Simulation summary

When the band of the antisymmetric Al-O stretch of O bonded to three Al and Hf (mixed with the skeletal bend at Al bonded to six O; one mode per cell) at the reacting site after the step HfCl4 → HfCl3* + Cl* on bare α-Al2O3(0001) (1.4 nm² cell) is calculated with r²SCAN+rVV10 (remark: such values missed their lab check in r2SCAN+rVV10; the product may have lower forms), the harmonic frequency ω is 799 cm⁻¹. When the oxidative addition Ru(CO)₄(g) + SiH₂Cl₂(g) → RuH(SiHCl₂)(CO)₄(g) is calculated with ωB97X-D3(BJ), the Si–H distance in the product (broken bond) is 2.73 Å, the Mayer bond order (MBO) of the cleaved Si–H bond in the product is 0.03, the d(Ru–Si) of the new bond in the product is 2.40 Å, the Mayer bond order (MBO) of the newly formed Ru–Si bond in the product is 0.81, the d(Ru–H) of the new bond in the product is 1.63 Å and the Mayer bond order (MBO) of the newly formed Ru–H bond in the product is 0.83. We ran transition-state theory on rev-vdW-DF2//r²SCAN+rVV10 on the reaction Hf(NEtMe)4 → HfC12H32N4* (in which the surface's N-Si bond parts; Hf(NEtMe)4 = tetrakis(ethylmethylamido)hafnium) on amorphous Si3N4 with 4.3 NH2 and 4.3 NH per nm² (2.33 nm² cell, gas at 10 Pa) (remark: this method missed its lab check on sticking probabilities; its edge-sharing tetrahedra may be unusually reactive; one patch of a glass that a learned potential made; other bonds change too; the slab has a lower form; with estimated vibrations) and found that its log10[k(250 °C)/s⁻¹] for the adsorbed precursor state reacting is -0.4. We ran rev-vdW-DF2//r²SCAN+rVV10 on the reaction 1/2 F2(g) → F(surface) on Al(100) slab, initially bare, with F surface coverage of 3.1 atoms per square nanometre (1.27 nm² cell) (remark: r2SCAN+rVV10 missed its lab check; a rebuilt layer, which a real surface needn't reach) and found that its mean reaction energy between zero coverage and this coverage is -4.45 eV and its average ΔE of reaction over the coverage range from 0.8 per nm² to the present coverage is -4.53 eV. When a near-interface N dangling bond back-bonded to two Si for Si₃N₄ on polar GaN faces (2.4 Å into the amorphous Si3N4 from interface 2, the N face, (000-1), of GaN against Si3N4, total charge 0, reaction: N• + H2 → N-H + H) is calculated with LC-ωPBE (remark: one path at one site in one model; the released atom ends up bonded, not free; not checked against measurements), the activation energy of the forward reaction is 1.03 eV. We ran RPBE on diffusion of the interstitial H along the (114)[1-10] symmetric tilt grain boundary in C11b WSi2 (remark: not checked against measurements) and found that its migration activation energy Ea,m parallel to [1-10] is 0.68 eV, its migration activation energy Ea,m parallel to [22-1] is 1.04 eV, its migration barrier along the easiest direction, referenced to bulk is 0.37 eV and its migration barrier in the easiest direction minus the bulk's, plus the segregation energy is -0.63 eV. We ran HSE06+rVV10 on r²SCAN+rVV10 geometries on single Cu atom on freestanding pristine monolayer 1T-HfSe₂ (remark: the same calculation in r2SCAN+rVV10 missed its lab check; may not be converged) and found that its ΔETS for atom permeation, referenced to the gas-phase atom is -0.24 eV. When a Zn atom (bonded to 4 O; 2.42 Å from the defect) at an O vacancy (charge +2; the missing O was bonded to 1 In, 1 Ga and 2 Zn; nearest metals Ga at 1.9 Å, In at 2.4 Å, Zn at 2.4 Å, Zn at 2.9 Å and Zn at 3.0 Å) in amorphous 3:1:2 indium-gallium-zinc oxide is calculated with LAK on r²SCAN geometries (remark: such values missed their lab check; a learned potential made the glass; includes a lasting rearrangement of the glass; the sign means little, as η is near 1), the electric quadrupole interaction constant C_Q(⁶⁷Zn) is -27.1 MHz.